DFT results

r²SCAN+rVV10 predicts that TiCl<sub>4</sub> adsorbed on AlN(10-10), with one F on each top Al and one H on each top N (molecularly adsorbed at 1.08 per nm²) has a net Bader charge on the adsorbate of 0.04 e and a vacuum level shift on adsorption of 0.50 eV. HSE06 on r²SCAN+rVV10 geometries predicts that wz-ZnO with Mg on 50% of all cation sites, added plane by plane to adjacent (0001) layers (no applied stress, Zn<sub>24</sub>Mg<sub>24</sub>O<sub>48</sub> supercell, polarity inversion in 48 f.u. via the lowest-energy unconstrained route found) (remark: not checked against measurements; its saddle is one of uniform reversal) has a switching barrier of 46.4 meV per formula unit. r²SCAN with a full core hole predicts that an O atom (of a hydroxyl; neighbours In at 2.13 Å (which has 6 O), In at 2.16 Å (5 O), Ga at 2.28 Å (6 O); H at 0.985 Å; 0.99 Å from the defect) at interstitial H (charge +1; as a hydroxyl; nearest metals In at 2.6 Å, Ga at 2.8 Å, In at 2.8 Å, Ga at 3.0 Å and Ga at 3.0 Å) in a-InGaO (In:Ga = 1:1) (1 eV line broadening, absolute energy scale set by the measured peak of ZnO) (remark: not checked against measurements; a learned potential made the glass) has a peak cross-section of the O K-edge absorption (1st of 4 peaks) of 0.76 Mb, a peak cross-section of the O K-edge absorption (2nd of 4 peaks) of 1.09 Mb, a peak cross-section of the O K-edge absorption (3rd of 4 peaks) of 1.20 Mb and a peak cross-section of the O K-edge absorption (4th of 4 peaks) of 0.42 Mb. optB88-vdW//rev-vdW-DF2 gives the reaction Ti(N(CH3)2)2Cl2* + H* → Ti(N(CH3)2)2Cl* + HCl* on Si-terminated C54-TiSi2(111) (remark: the same calculation in rev-vdW-DF2 missed its lab check) an activation barrier from the separately adsorbed reactants of 1.92 eV.